First-principles data

Crystal  Symmetry  Case  Theory  Remark  Result
HgIn  R3̄m  neutral interstitial N atom, simulation box of 32 atoms  LAK  doubtful  electronic DOS in a window of about ±0.4 eV centered on the Fermi energy 0.374 states/eV per atom
Hf3NiSi4  Pm  -  LDA  -  computed E_g 0.00 eV
AgAl₃Cu  P3m1  -  EAM (force field)  -  mean atomic volume 17.2 Å^3/atom
ordered Hg₀.₅Zn₀.₅S  R3m  (112̄0) facet, thickness t = 4.0 Å  PBEsol  -  VBM depth below vacuum 5.89 eV
Nb₂O₅  Pmmn  (0 1 0) facet, thickness t = 6.4 Å  r²SCAN+rVV10  -  specific surface energy 0.96 J m⁻²
ordered In₀.₂Ga₀.₄Al₀.₄P  R3m  -  PBEsol  -  a-axis length 3.913 angstrom; c-axis lattice parameter 48.08 angstrom; ρ 3.618 g/cm³; average nearest-neighbor distance ⟨d_NN⟩ 2.374 angstrom; minimum distance between any two atoms 2.351 angstrom
Ba₂BiO₆Ta  C2/m  (0 1 0) facet, thickness t = 9.0 Å  SevenNet-l3i5 (machine-learned potential)  -  specific surface energy 0.73 J m⁻²
ordered ZnSe₀.₅Te₀.₅  R3m  (112̄0) facet, thickness t = 6.2 Å  PBE+D3  -  EA 3.34 eV